DFT results

rhombohedral Ni$_{2}$Cu$_{4}$Al (R3m, #160), cadmium-on-copper substitution (Cd$_\text{Cu}$) (site 2 of 4), 25% Cd doping | PBEsol | density of states within about 0.4 eV of the Fermi level 0.742 states/eV per atom | spin polarisation near the Fermi level -8.09 % | net spin moment of the cell 0.163 μB | largest spin moment on one atom 0.158 μB